Simulation summary

crystal  space group  method  result
TiMo₄  R-3m, rhombohedral  r²SCAN  avg. Bader vol. (Ti) 9.9 Å³; avg. Bader vol. (Mo) 17.0 Å³
Fr₂KCu₂Cl₆  C2/m, monoclinic  r2SCAN+rVV10  avg. Bader vol. (Fr) 44.1 Å³; avg. Bader vol. (K) 20.3 Å³; avg. Bader vol. (Cu) 15.0 Å³; avg. Bader vol. (Cl) 34.2 Å³
CeCu₂P₂  P-3m1, trigonal  r²SCAN  avg. Bader vol. (Ce) 18.7 Å³; avg. Bader vol. (Cu) 13.3 Å³; avg. Bader vol. (P) 20.7 Å³
KIrF₅  C2/c, monoclinic  r²SCAN  avg. Bader vol. (K) 19.4 Å³; avg. Bader vol. (Ir) 12.4 Å³; avg. Bader vol. (F) 14.9 Å³
Zr₄Ta₂In₃N₃  C2/c, monoclinic  r²SCAN  avg. Bader vol. (Zr) 14.2 Å³; avg. Bader vol. (Ta) 16.9 Å³; avg. Bader vol. (In) 24.5 Å³; avg. Bader vol. (N) 11.5 Å³
C₄H₆S₃  P2₁/c, monoclinic  r2SCAN+rVV10  avg. Bader vol. (C) 9.4 Å³; avg. Bader vol. (H) 6.1 Å³; avg. Bader vol. (S) 26.8 Å³
SrLaI2Br2  C2/c  r2SCAN+rVV10  avg. Bader vol. (Sr) 19.7 Å³; avg. Bader vol. (La) 23.7 Å³; avg. Bader vol. (I) 47.3 Å³; avg. Bader vol. (Br) 35.6 Å³
MgRhAs  P-62m, hexagonal  r²SCAN  avg. Bader vol. (Mg) 5.7 Å³; avg. Bader vol. (Rh) 19.7 Å³; avg. Bader vol. (As) 22.5 Å³
Tl2PbPu3O12  P-1  r2SCAN+U  avg. Bader vol. (Tl) 30.5 Å³; avg. Bader vol. (Pb) 20.6 Å³; avg. Bader vol. (Pu) 13.6 Å³; avg. Bader vol. (O) 15.1 Å³
CsBiHg₂Br₈  P-1, triclinic  r2SCAN+rVV10  avg. Bader vol. (Cs) 40.0 Å³; avg. Bader vol. (Bi) 21.8 Å³; avg. Bader vol. (Hg) 23.7 Å³; avg. Bader vol. (Br) 37.7 Å³
C₉H₁₃Cl₂CuN₃  P-1, triclinic  r2SCAN+rVV10  avg. Bader vol. (N) 12.5 Å³; avg. Bader vol. (H) 5.8 Å³; avg. Bader vol. (Cu) 11.2 Å³; avg. Bader vol. (C) 9.7 Å³; avg. Bader vol. (Cl) 32.7 Å³
Ni₃Pd₂Se₈  C2/m, monoclinic  r²SCAN  avg. Bader vol. (Ni) 10.7 Å³; avg. Bader vol. (Pd) 17.8 Å³; avg. Bader vol. (Se) 22.5 Å³
Mg5Au2Bi2  Cmce  r²SCAN  avg. Bader vol. (Mg) 7.1 Å³; avg. Bader vol. (Au) 37.1 Å³; avg. Bader vol. (Bi) 48.2 Å³
Sr₅Ir  Pmma, orthorhombic  r²SCAN  avg. Bader vol. (Sr) 40.6 Å³; avg. Bader vol. (Ir) 55.6 Å³
TiS2  R-3m  r2SCAN+rVV10  avg. Bader vol. (Ti) 8.6 Å³; avg. Bader vol. (S) 27.4 Å³
YSbO₄  C2/c, monoclinic  r²SCAN  avg. Bader vol. (Y) 12.1 Å³; avg. Bader vol. (Sb) 9.5 Å³; avg. Bader vol. (O) 13.2 Å³